Calculated properties

r²SCAN+rVV10 run on bare Ru(0001), gain peak (mostly the antisymmetric C-H stretch of CH3 bonded to C) in the infrared difference spectrum (after less before, reacting groups only, field normal to the surface, 20 cm-1 line width) of the step ZnEt* → Zn* + Et* (earlier: ZnEt2 dissociates at its bond to Et), 1.0 nm² cell (remark: such values missed their lab check in r2SCAN+rVV10; the product may have lower forms) finished: band position (harmonic approximation) = 3063 cm⁻¹
rev-vdW-DF2 run on clean (110) facet of RuAl, ordered monolayer of the carboxylic acid C5H10O2 (R-COOH → RCOO* + ½ H2, R = butyl), coverage 3.99 molecules nm⁻², 1 per surface cell (remark: this kind of calculation missed its lab check; r2SCAN+rVV10's magnetism here may be an artefact; such changes were mostly too negative) finished: work function shift ΔΦ on coating = -1.13 eV
HSE06 run on monoclinic ZrO2, N_O–Cl_O, charge +1, spin 1/2, on the O site with 3 Zr at a mean 2.09 Å and the O site with 3 Zr at a mean 2.09 Å, about C1 symmetry, nucleus: Zr with 6 O at 2.06 to 2.30 Å and 1 N at 2.16 Å, 2.16 Å from the atom with the most spin (remark: this charge is never the stable one; the isotropic part is numerically unsure by about 3 MHz; the isotropic part lacks core polarization) finished: smallest-magnitude principal value of the ⁹¹Zr hyperfine tensor = 8.85 MHz, intermediate-magnitude principal value of the ⁹¹Zr hyperfine tensor = 13.9 MHz, A(⁹¹Zr) principal value (largest in magnitude) = 14.7 MHz
TASK run on Si atom on the Ga site of a Ga dangling bond backed by three N, near the interface of SiO2 on the polar faces of Al0.25Ga0.75N, in Al0.25Ga0.75N, 0.5 Å from the metal-polar Al0.25Ga0.75N(0001)/SiO2 interface (no. 1) (remark: one site in one model; one charge is only metastable; the defect moves or rebonds away from this site; the carrier is trapped on other atoms nearby; the same calculation in HSE06 missed its lab check) finished: thermodynamic charge-state transition energy (-1/-2) from the valence band top of Al0.25Ga0.75N = 3.80 eV
r²SCAN run on a-In–Ga–Zn–O with cation ratio In:Ga:Zn = 2:1:2, Zn atom (bonded to 3 O; to 4 O without the defect; 1.66 Å from the defect) at an O vacancy with one H 2.1 Å away (charge -1; as H on metal; the missing O was bonded to 3 In and 1 Zn; the metals nearest to the vacant site are Zn at 1.7 Å, In at 1.7 Å, In at 2.1 Å, In at 2.6 Å and Zn at 3.6 Å) (remark: such values missed their lab check; a learned potential made the glass; it may ionize in a larger cell; metals trap two of the electrons, and in HSE06 such forms are almost never as stable as charge +1) finished: electric quadrupole interaction constant C_Q(⁶⁷Zn) = 16.4 MHz, quadrupole asymmetry parameter η = 0.37
RPBE//rev-vdW-DF2 run on the reaction Rh(Me-amd)(CO)2* → Rh(CH3NC(CH3)NCH2)(CO)2* + H* on Rh(111) precovered with 5.1 C2H5 per nm², 1.57 nm² cell, Me-amd: N,N'-dimethylacetamidinate (remark: a ligand is bound by another atom than usual; the reactant is unbound in this method, so this means little) finished: transition-state energy relative to the adsorbed reactant = 1.48 eV
PBEsol run on Pd_5 cluster on a 1T-SnS2 monolayer, lowest-energy geometry found, no chemical reaction with the support (remark: the same calculation in r2SCAN+rVV10 missed its lab check; rests on an intact structure that is metastable against reacting with the surface; a cluster reacted with the surface in this method; the flat form isn't level) finished: average adatom–adatom binding energy per atom of the cluster, isolated-adatom reference (positive = attractive) = -0.26 eV, adatom detachment energy (one atom, final state an isolated adatom) = -0.19 eV, energy per atom above the bulk-metal reference = 0.83 eV, cluster binding energy per atom with respect to atoms in vacuum (> 0 if bound) = 3.62 eV, binding energy relative to separate adsorbed clusters of 3 and 2 atoms (positive if bound) = 0.20 eV
harmonic transition-state theory on optB88-vdW//rev-vdW-DF2 run on splitting of surface-bound SiH4 into adsorbed SiH3 and one hydrogen adatom on the silicon-terminated (10-12) face of TaSi2 precovered with 17.7 tantalum atoms per square nanometer, slab cell with a surface area of 1.53 nm² (remark: the same calculation in rev-vdW-DF2 missed its lab check on clean surfaces' barriers; an adsorbed state may be short-lived; it may split as it lands; the layer has a lower arrangement that the search missed) finished: log10 kf(200 °C) in s⁻¹ = 12.3, log10 kf(300 °C) in s⁻¹ = 12.4, log10 kf(400 °C) in s⁻¹ = 12.6
HSE06 on r²SCAN geometries run on a-Ga-Zn-O (cation ratio Ga:Zn = 1:5), O atom (bonded to 1 Ga and 3 Zn; 3.86 Å from the defect) at interstitial H (charge -1; as a hydroxyl; nearest metals Zn at 2.3 Å, Zn at 2.3 Å, Zn at 2.4 Å, Zn at 2.4 Å and Zn at 2.5 Å) (remark: such values missed their lab check; a learned potential made the glass; it may ionize in a larger cell; metals trap two of the electrons, and in HSE06 such forms are almost never as stable as charge +1; includes a lasting rearrangement of the glass) finished: ¹⁷O quadrupole coupling constant (C_Q) = -3.00 MHz
optB88-vdW//rev-vdW-DF2 run on the reaction CoCp2* → Co(Cp)* + (Cp)* on Co/Si-terminated CoSi(100) precovered with 5.1 CH3 per nm², 1.56 nm² cell (remark: the same calculation in rev-vdW-DF2 missed its lab check on clean surfaces' barriers; a lower path may have been missed; DFT didn't follow the whole path) finished: transition-state energy relative to the adsorbed reactant = 1.92 eV, transition-state level on the energy profile, with the gas-phase reactant as zero = 0.90 eV
HSE06-D3(BJ)//r²SCAN+rVV10 run on hydroxylated β-Ga2O3(010), with 5.8 terminal OH and 5.8 bridging OH per nm², reaction O-ZnCl* + H2O → O-Zn(OH)* + HCl (co-reactant's ligand exchange; following O-H* + ZnCl2 → O-ZnCl* + HCl; the grafted Zn is bonded to one O and two OH of the surface), 1.37 nm² cell (remark: not checked against measurements; the reference surface relaxed to a lower form) finished: adsorption energy before reaction (negative if bound) = -0.76 eV, overall reaction energy, from separated reactants to separated products = 1.08 eV, E(separated products, best site found) − E(separated reactants) = 0.89 eV, energy of the adsorbed products relative to the separated reactants, before desorption = 0.82 eV, energy cost of desorbing the gaseous product from the surface = 0.26 eV
RPBE//rev-vdW-DF2 run on CH2CCH2 adsorbed on Al-terminated NiAl(100) (remark: the same calculation in rev-vdW-DF2 missed its lab check on binding energies) finished: harmonic Gibbs free energy of adsorption at 10 Pa and 200 °C = -0.70 eV, harmonic Gibbs free energy of adsorption at 10 Pa and 300 °C = -0.43 eV, harmonic Gibbs free energy of adsorption at 10 Pa and 400 °C = -0.17 eV
HSE06 on r²SCAN+rVV10 geometries run on 2H-WSe2 (P63/mmc) with Cl on 6.25% of the Se sites (2.0×10²¹ cm⁻³), bulk layered crystal, periodic array of neutral dopants, at the undoped r2SCAN+rVV10 lattice, no spin-orbit coupling (remark: this method missed its lab check) finished: cc component of the optical mass tensor for undoped host bands rigidly filled to the same electron density = 0.566 mₑ, in-plane (⊥ c) electron optical mass for the rigid-band host at equal carrier concentration = 0.591 mₑ
LAK on r²SCAN geometries run on a-In–Ga–Zn–O with cation ratio In:Ga:Zn = 2:1:3, Zn atom (bonded to 4 O; to 5 O without the defect; 2.28 Å from the defect) at an O vacancy (charge +2; the missing O was bonded to 2 In and 1 Zn; nearest metals Zn at 2.3 Å, In at 2.3 Å, In at 2.8 Å, In at 3.1 Å and In at 3.2 Å) (remark: such values missed their lab check; a learned potential made the glass) finished: electric quadrupole interaction constant C_Q(⁶⁷Zn) = 32.8 MHz
r²SCAN+rVV10 run on polar orthorhombic HfO2 (space group 29) with cation-site Lu at 6.25% and compensating O vacancies on 1.56% of the O sublattice, (001) thin film, 0% epitaxial strain, one Hf30Lu2O63 SQS supercell, lowest unconstrained path found for ferroelectric switching of 32 f.u. (remark: not checked against measurements; the path passes a structure below both polar states) finished: ferroelectric switching barrier = 33.8 meV per formula unit
PBEsol ΔSCF on HSE06 geometries run on amorphous-Al2O3/bixbyite-In2O3(001) stack, O atom (bonded to 1 Hf at 2.07 Å and 3 In at 2.15 to 2.41 Å; bonded to the added Hf; 2.4 Å into the bixbyite In2O3 from the interface) at Hf on In's site with added H (charge +2; 3.6 Å into the bixbyite In2O3 from the interface) in a stack (remark: atoms' shifts narrowly missed their lab check; one small model of the interface) finished: O 1s binding energy shift with respect to the same atom without the defect = 0.79 eV, O 1s chemical shift due to initial-state effects, relative to the same atom in the defect-free system = 0.74 eV, final-state term of ΔEB(O 1s) relative to the same atom in the defect-free model = 0.05 eV
LAK on r²SCAN geometries run on amorphous In-Ga oxide (In:Ga = 3:1), O atom (bonded to 4 In; 3.15 Å from the defect) at an O vacancy (charge +2; the missing O was bonded to 3 In; nearest metals In at 2.4 Å, In at 2.6 Å, In at 2.8 Å, In at 2.8 Å and Ga at 2.9 Å) (remark: such values missed their lab check; a learned potential made the glass) finished: ¹⁷O quadrupole coupling constant (C_Q) = 3.89 MHz
ωB97X-D3(BJ) run on initial complex formed between Zr(NH2)2Cl2 and NH3 in the gas phase before protolytic cleavage to Zr(NH2)3Cl and HCl, spin-zero state finished: ΔS with respect to the free reactants at 298 K and 1 bar = -143.9 J/(mol K), q_Hirshfeld (first reactant fragment) = -0.24 e
RPBE//rev-vdW-DF2 run on cyclo[CH(SiI)CHCHCHCH] adsorbed on Ni/Si-terminated NiSi(010) (axes b < a < c) (remark: the same calculation in rev-vdW-DF2 missed its lab check) finished: formation energy (gas-phase reference states: HI, SiH4, CH4, H2) = 4.84 eV
PBE0-D3(BJ)//ωB97X-D3(BJ) run on pre-reaction complex of the gas-phase abstraction Nb(N(CH3)2)5 + OH → Nb(CH3NCH2)(N(CH3)2)4 + H2O, multiplicity: doublet (remark: not checked against measurements) finished: H(298 K) − ΣH(free reactants, 298 K) = -195.3 kJ/mol
HISS + one-dimensional multiphonon theory with HSE06 coupling run on antiferrodistortive TiSrO3, Au_Ti, M_tot = 0 μ_B at q = +1, M_tot = 1 μ_B at q = 0 (remark: one charge is never the lowest (negative U); the carrier changes its orbital on the way; depends on the cell's size; may include a distortion of the host itself; such values missed their lab check badly, and real capture can be far faster) finished: hole trapping cross-section at room temperature, direct multiphonon mechanism, trap charge 0 before capture = 1.2e-17 cm²
r²SCAN on HSE06 geometries run on diamond-cubic Ge (Fd-3m), C on Ge's site next to N on Ge's site, at the measured lattice, charge -2, spin 1/2, about C1 symmetry, nucleus: Ge with 4 Ge at 2.45 to 2.54 Å, 5.61 Å from the atom with the most spin (remark: probably depends on the cell's size; rough, as it's sensitive to the k-mesh; the isotropic part lacks core polarization) finished: ⁷³Ge isotropic HF parameter a = -25.7 MHz, ⁷³Ge dipolar hyperfine constant T (A∥ = a_iso + 2T) = -3.46 MHz
PBEsol ΔSCF on r²SCAN geometries run on gallium nitride (GaN), Cu_Ga, charge -2, atom: N with 3 Ga at 1.88 Å and 1 Cu at 2.08 Å, 2.1 Å from the defect (remark: such values missed their lab check) finished: ΔEB(N 1s) relative to the perfect crystal = -1.51 eV
HSE06 run on HfSiO4 (I41/amd), B on Si's site next to Y on Hf's site, charge -1, spin 1/2, about Cs symmetry finished: net spin magnetization summed over all B sites = -0.01 electrons, net spin magnetization summed over all Hf sites = 0.00 electrons, net spin magnetization summed over all O sites = 1.00 electrons, net spin magnetization summed over all Si sites = 0.00 electrons, net spin magnetization summed over all Y sites = 0.01 electrons